Calculated properties

## O + Se system (two neutral atoms in free space), lowest electronic state found, relative to the separate atoms
scalar-relativistic LDA results
remark: not checked against measurements
E_int at R = 1 Å: 32.03 eV
E_int at R = 1.1 Å: 14.45 eV
E_int at R = 1.2 Å: 4.321 eV
E_int at R = 1.3 Å: -1.344 eV
E_int at R = 1.4 Å: -4.357 eV
E_int at R = 1.5 Å: -5.798 eV

## Cl + Sr system (two neutral atoms in free space), lowest electronic state found, relative to the separate atoms
scalar-relativistic ωB97M-V results
remark: not checked against measurements
E_int at R = 0.5 Å: 1239.2 eV
E_int at R = 0.6 Å: 708.9 eV
E_int at R = 0.7 Å: 444.5 eV
E_int at R = 0.8 Å: 293.0 eV
E_int at R = 0.9 Å: 196.0 eV
E_int at R = 1 Å: 130.7 eV

## V + Ga system (two neutral atoms in free space), lowest electronic state found, relative to the separate atoms
scalar-relativistic ωB97M-V results
remark: not checked against measurements
E_int at R = 1.2 Å: 39.10 eV
E_int at R = 1.3 Å: 25.55 eV
E_int at R = 1.4 Å: 16.97 eV
E_int at R = 1.5 Å: 11.08 eV
E_int at R = 1.6 Å: 7.197 eV
E_int at R = 1.8 Å: 2.521 eV

## Mg + Fe system (two neutral atoms in free space), lowest electronic state found, relative to the separate atoms
scalar-relativistic Hartree-Fock results
remark: not checked against measurements
E_int at R = 1 Å: 61.46 eV
E_int at R = 1.1 Å: 40.49 eV
E_int at R = 1.2 Å: 27.18 eV
E_int at R = 1.3 Å: 18.83 eV
E_int at R = 1.4 Å: 13.60 eV
E_int at R = 1.5 Å: 10.20 eV

## Be + C system (two neutral atoms in free space), lowest electronic state found, relative to the separate atoms
scalar-relativistic LDA results
remark: not checked against measurements
E_int at R = 0.05 Å: 5144.5 eV
E_int at R = 0.07 Å: 3316.9 eV
E_int at R = 0.1 Å: 2021.4 eV
E_int at R = 0.125 Å: 1452.3 eV
E_int at R = 0.15 Å: 1089.3 eV
E_int at R = 0.2 Å: 659.0 eV

## Sn + Pt system (two neutral atoms in free space), lowest electronic state found, relative to the separate atoms
scalar-relativistic r2SCAN results
remark: not checked against measurements
E_int at R = 0.4 Å: 8485.5 eV
E_int at R = 0.45 Å: 5904.5 eV
E_int at R = 0.5 Å: 4247.6 eV
E_int at R = 0.6 Å: 2356.8 eV
E_int at R = 0.7 Å: 1356.3 eV
E_int at R = 0.8 Å: 801.4 eV

## an isolated pair of neutral Ni and Au atoms, lowest electronic state found, relative to the separate atoms
scalar-relativistic ωB97M-V results
remark: not checked against measurements
E_int at R = 1.4 Å: 26.43 eV
E_int at R = 1.5 Å: 16.20 eV
E_int at R = 1.6 Å: 9.468 eV
E_int at R = 1.8 Å: 2.194 eV
E_int at R = 2 Å: -0.805 eV
E_int at R = 2.2 Å: -1.913 eV

## H + Nb system (two neutral atoms in free space), lowest electronic state found, relative to the separate atoms
scalar-relativistic ωB97M-V results
remark: not checked against measurements
E_int at R = 0.25 Å: 542.5 eV
E_int at R = 0.3 Å: 376.0 eV
E_int at R = 0.35 Å: 271.9 eV
E_int at R = 0.4 Å: 200.3 eV
E_int at R = 0.45 Å: 148.9 eV
E_int at R = 0.5 Å: 111.4 eV

## Cl + Te system (two neutral atoms in free space), lowest electronic state found, relative to the separate atoms
scalar-relativistic MP2 results
remark: not checked against measurements
E_int at R = 1.5 Å: 18.40 eV
E_int at R = 1.6 Å: 10.58 eV
E_int at R = 1.8 Å: 1.998 eV
E_int at R = 2 Å: -1.462 eV
E_int at R = 2.2 Å: -2.568 eV

## Tc + Tl system (two neutral atoms in free space), lowest electronic state found, relative to the separate atoms
scalar-relativistic LDA results
remark: not checked against measurements
E_int at R = 0.4 Å: 7878.6 eV
E_int at R = 0.45 Å: 5493.0 eV
E_int at R = 0.5 Å: 3932.1 eV
E_int at R = 0.6 Å: 2165.2 eV
E_int at R = 0.7 Å: 1256.1 eV
E_int at R = 0.8 Å: 740.9 eV

## Mn + Cs system (two neutral atoms in free space), lowest electronic state found, relative to the separate atoms
scalar-relativistic LDA results
remark: not checked against measurements
E_int at R = 2.2 Å: 0.745 eV
E_int at R = 2.4 Å: 0.145 eV
E_int at R = 2.6 Å: -0.211 eV
E_int at R = 2.8 Å: -0.421 eV
E_int at R = 3 Å: -0.519 eV
E_int at R = 3.25 Å: -0.571 eV

## O + Tl system (two neutral atoms in free space), lowest electronic state found, relative to the separate atoms
scalar-relativistic LDA results
remark: not checked against measurements
E_int at R = 0.2 Å: 10142.8 eV
E_int at R = 0.25 Å: 6296.0 eV
E_int at R = 0.3 Å: 4070.5 eV
E_int at R = 0.35 Å: 2738.5 eV
E_int at R = 0.4 Å: 1915.5 eV
E_int at R = 0.45 Å: 1378.5 eV

## an isolated pair of neutral Ga and Xe atoms, lowest electronic state found, relative to the separate atoms
scalar-relativistic PBE0 results
remark: not checked against measurements
E_int at R = 0.7 Å: 801.2 eV
E_int at R = 0.8 Å: 487.9 eV
E_int at R = 0.9 Å: 299.9 eV
E_int at R = 1 Å: 189.5 eV
E_int at R = 1.1 Å: 124.0 eV
E_int at R = 1.2 Å: 83.66 eV

## Ar + V system (two neutral atoms in free space), lowest electronic state found, relative to the separate atoms
scalar-relativistic ωB97M-V results
remark: not checked against measurements
E_int at R = 0.2 Å: 7988.8 eV
E_int at R = 0.25 Å: 5097.8 eV
E_int at R = 0.3 Å: 3350.1 eV
E_int at R = 0.35 Å: 2291.6 eV
E_int at R = 0.4 Å: 1617.3 eV
E_int at R = 0.45 Å: 1170.3 eV

## B + Hf system (two neutral atoms in free space), lowest electronic state found, relative to the separate atoms
scalar-relativistic Hartree-Fock results
remark: not checked against measurements; lacks spin-orbit coupling, which matters here
E_int at R = 1.3 Å: 10.60 eV
E_int at R = 1.4 Å: 6.878 eV
E_int at R = 1.5 Å: 4.257 eV
E_int at R = 1.6 Å: 2.271 eV
E_int at R = 1.8 Å: -0.202 eV

## Ge + Os system (two neutral atoms in free space), lowest electronic state found, relative to the separate atoms
scalar-relativistic CCSD(T) results
remark: not checked against measurements; lacks spin-orbit coupling, which matters here
E_int at R = 1.8 Å: -0.107 eV
E_int at R = 2 Å: -3.051 eV

## Ir + Tl system (two neutral atoms in free space), lowest electronic state found, relative to the separate atoms
scalar-relativistic r2SCAN results
remark: not checked against measurements
E_int at R = 1 Å: 361.4 eV
E_int at R = 1.1 Å: 231.0 eV

## Ar + Ti system (two neutral atoms in free space), lowest electronic state found, relative to the separate atoms
scalar-relativistic ωB97M-V results
remark: not checked against measurements
E_int at R = 1.8 Å: 4.398 eV
E_int at R = 2 Å: 2.121 eV
E_int at R = 2.2 Å: 1.118 eV
E_int at R = 2.4 Å: 0.676 eV
E_int at R = 2.6 Å: 0.456 eV
E_int at R = 2.8 Å: 0.315 eV

## Sb + Ir system (two neutral atoms in free space), lowest electronic state found, relative to the separate atoms
scalar-relativistic ωB97M-V results
remark: not checked against measurements
E_int at R = 0.4 Å: 8502.1 eV
E_int at R = 0.45 Å: 5909.6 eV
E_int at R = 0.5 Å: 4247.2 eV
E_int at R = 0.6 Å: 2352.6 eV
E_int at R = 0.7 Å: 1353.3 eV
E_int at R = 0.8 Å: 800.3 eV

## an isolated pair of neutral Ne and Cl atoms, lowest electronic state found, relative to the separate atoms
scalar-relativistic Hartree-Fock results
remark: not checked against measurements
E_int at R = 0.125 Å: 8782.7 eV
E_int at R = 0.15 Å: 6478.1 eV
E_int at R = 0.2 Å: 3819.5 eV
E_int at R = 0.25 Å: 2403.3 eV
E_int at R = 0.3 Å: 1597.8 eV
E_int at R = 0.35 Å: 1119.6 eV

## an isolated pair of neutral Fe and W atoms, lowest electronic state found, relative to the separate atoms
scalar-relativistic Hartree-Fock results
remark: not checked against measurements
E_int at R = 0.3 Å: 10530.0 eV
E_int at R = 0.35 Å: 6978.3 eV
E_int at R = 0.4 Å: 4714.7 eV
E_int at R = 0.45 Å: 3277.9 eV
E_int at R = 0.5 Å: 2344.6 eV
E_int at R = 0.6 Å: 1264.8 eV

## Te + W system (two neutral atoms in free space), lowest electronic state found, relative to the separate atoms
scalar-relativistic Hartree-Fock results
remark: not checked against measurements
E_int at R = 0.4 Å: 8366.4 eV
E_int at R = 0.45 Å: 5783.4 eV
E_int at R = 0.5 Å: 4131.0 eV
E_int at R = 0.6 Å: 2265.3 eV
E_int at R = 0.7 Å: 1300.7 eV
E_int at R = 0.8 Å: 771.3 eV

## P + Hf system (two neutral atoms in free space), lowest electronic state found, relative to the separate atoms
scalar-relativistic Hartree-Fock results
remark: not checked against measurements
E_int at R = 0.25 Å: 10076.7 eV
E_int at R = 0.3 Å: 6393.4 eV
E_int at R = 0.35 Å: 4272.9 eV
E_int at R = 0.4 Å: 2969.7 eV
E_int at R = 0.45 Å: 2112.9 eV
E_int at R = 0.5 Å: 1523.4 eV

## Ne + Ni system (two neutral atoms in free space), lowest electronic state found, relative to the separate atoms
scalar-relativistic Hartree-Fock results
remark: not checked against measurements
E_int at R = 1 Å: 45.13 eV
E_int at R = 1.1 Å: 28.28 eV
E_int at R = 1.2 Å: 18.16 eV
E_int at R = 1.3 Å: 11.47 eV
E_int at R = 1.4 Å: 7.351 eV
E_int at R = 1.5 Å: 4.874 eV

## an isolated pair of neutral S and Ni atoms, lowest electronic state found, relative to the separate atoms
scalar-relativistic ωB97M-V results
remark: not checked against measurements
E_int at R = 1.8 Å: -2.960 eV

## S + Rb system (two neutral atoms in free space), lowest electronic state found, relative to the separate atoms
scalar-relativistic LDA results
remark: not checked against measurements
E_int at R = 0.2 Å: 10926.4 eV
E_int at R = 0.25 Å: 6700.9 eV
E_int at R = 0.3 Å: 4359.9 eV
E_int at R = 0.35 Å: 2998.3 eV
E_int at R = 0.4 Å: 2160.3 eV
E_int at R = 0.45 Å: 1592.4 eV

## Be + Nb system (two neutral atoms in free space), lowest electronic state found, relative to the separate atoms
scalar-relativistic ωB97M-V results
remark: not checked against measurements
E_int at R = 0.8 Å: 84.86 eV
E_int at R = 0.9 Å: 52.52 eV
E_int at R = 1 Å: 32.38 eV
E_int at R = 1.1 Å: 20.13 eV
E_int at R = 1.2 Å: 12.83 eV
E_int at R = 1.3 Å: 8.541 eV

## an isolated pair of neutral Cl and Zn atoms, lowest electronic state found, relative to the separate atoms
scalar-relativistic MP2 results
remark: not checked against measurements
E_int at R = 0.2 Å: 9616.9 eV
E_int at R = 0.25 Å: 5982.5 eV
E_int at R = 0.3 Å: 3858.5 eV
E_int at R = 0.35 Å: 2593.3 eV
E_int at R = 0.4 Å: 1819.6 eV
E_int at R = 0.45 Å: 1327.2 eV

## an isolated pair of neutral S and Zr atoms, lowest electronic state found, relative to the separate atoms
scalar-relativistic PBE0 results
remark: not checked against measurements
E_int at R = 1.1 Å: 74.03 eV
E_int at R = 1.2 Å: 47.30 eV
E_int at R = 1.3 Å: 30.01 eV
E_int at R = 1.4 Å: 17.92 eV
E_int at R = 1.5 Å: 9.380 eV
E_int at R = 1.6 Å: 3.562 eV

## Sb + Hg system (two neutral atoms in free space), lowest electronic state found, relative to the separate atoms
scalar-relativistic r2SCAN results
remark: not checked against measurements
E_int at R = 1.5 Å: 39.98 eV
E_int at R = 1.6 Å: 26.14 eV
E_int at R = 1.8 Å: 11.07 eV
E_int at R = 2 Å: 4.556 eV
E_int at R = 2.2 Å: 1.829 eV
E_int at R = 2.4 Å: 0.691 eV

## In + Lu system (two neutral atoms in free space), lowest electronic state found, relative to the separate atoms
scalar-relativistic PBE0 results
remark: not checked against measurements
E_int at R = 1.5 Å: 33.69 eV
E_int at R = 1.6 Å: 22.95 eV
E_int at R = 1.8 Å: 10.63 eV
E_int at R = 2 Å: 4.454 eV
E_int at R = 2.2 Å: 1.245 eV
E_int at R = 2.4 Å: -0.413 eV

## an isolated pair of neutral Na and Au atoms, lowest electronic state found, relative to the separate atoms
scalar-relativistic MP2 results
remark: not checked against measurements; less sure, as one determinant describes the pair poorly
E_int at R = 1.3 Å: 28.92 eV